{"formula": "Ag₃ZnF₆ (silver zinc fluoride)", "sg": "P2₁/c, No. 14", "xc": "r²SCAN shifted to the HSE06 gap", "b-axis refractive index at 589 nm": 1.89, "n (λ = 589 nm, E at 12° to c)": 1.40, "refractive index at 589 nm for light polarized at 18° to a": 1.90}
{"formula": "RbSrSbCl6", "sg": "P312", "xc": "r²SCAN+rVV10 shifted to the HSE06 gap", "direct absorption edge (α = 1 μm⁻¹) [eV]": 4.39, "calculated offset of the absorption onset above the band gap [eV]": 0.03, "direct absorption edge (α = 10 μm⁻¹) [eV]": 4.49, "linear absorption coefficient (direct transitions, 589 nm) [per μm]": 0.00, "theoretical maximum power conversion efficiency of a 0.5 μm thick solar cell from direct absorption [%]": 0.0}
{"formula": "CuAgAl", "sg": "C2/m", "xc": "r²SCAN", "average Bader charge of Cu [e]": -0.77, "average Bader charge of Ag [e]": -0.45, "average Bader charge of Al [e]": 1.22}
{"formula": "MgNiGe", "sg": "I4/mmm", "xc": "HSE06", "calculated band gap [eV]": 0.00}
{"formula": "Ca-Ta-V-Ir compound CaTaVIr₂", "sg": "I4̄m2, No. 119", "xc": "r²SCAN", "N(EF) including spin-orbit coupling [per eV per atom]": 0.66, "cohesive energy with SOC [eV atom⁻¹]": 5.93}
{"formula": "PbMgOsO₆ (lead magnesium osmium oxide)", "sg": "P312, No. 149", "xc": "r²SCAN", "reflectivity (450 nm) [%]": 39, "reflectivity (550 nm) [%]": 30, "reflectivity (633 nm) [%]": 26, "reflectivity (650 nm) [%]": 27}
{"formula": "La-Ni-Zn compound La₂Ni₂Zn₁₅", "sg": "R3̄m, No. 166", "xc": "r²SCAN", "La 5d partial density of states at the Fermi level per eV per La atom": 1.11, "La 4f partial density of states at the Fermi level per eV per La atom": 0.094, "Ni 3d partial density of states at the Fermi level per eV per Ni atom": 0.74, "Zn 3d partial density of states at the Fermi level per eV per Zn atom": 0.009}
{"formula": "Zr₂FePtSb₂ (zirconium iron platinum antimonide)", "sg": "I4̄2d, No. 122", "xc": "r²SCAN", "mean atomic volume [Å^3/atom]": 20.2}
{"formula": "PbTiF₆ (lead titanium fluoride)", "sg": "R3̄m, No. 166", "xc": "HSE06", "calculated direct gap Eg^dir [eV]": 6.11, "calculated E_gap with SO coupling [eV]": 5.87, "calculated minimum vertical band gap in the presence of SOC [eV]": 6.00}
{"formula": "CsLiBr₂ (cesium lithium bromide)", "sg": "P4/nmm, No. 129", "xc": "r²SCAN+rVV10", "average volume of cesium atoms by Bader partitioning [Å3]": 38.6, "average volume of lithium atoms by Bader partitioning [Å3]": 3.9, "average volume of bromine atoms by Bader partitioning [Å3]": 42.4}
{"formula": "Th-Ir-Zn compound ThIr₂Zn₂", "sg": "P4/mmm, No. 123", "xc": "r²SCAN", "imaginary part of the dielectric constant due to interband transitions at 0.5 eV": 49, "imaginary part of the dielectric constant due to interband transitions at 0.75 eV": 31, "imaginary part of the dielectric constant due to interband transitions at 1 eV": 20, "imaginary part of the dielectric constant due to interband transitions at 1.25 eV": 20, "imaginary part of the dielectric constant due to interband transitions at 1.5 eV": 26, "imaginary part of the dielectric constant due to interband transitions at 2 eV": 31}
{"formula": "MgRh₂RuO₆ (magnesium rhodium ruthenium oxide)", "sg": "R3, No. 146", "xc": "r²SCAN shifted to the HSE06 gap", "refractive index for 589 nm light polarised normal to the c axis": 2.93, "refractive index along the c axis at 589 nm": 3.29}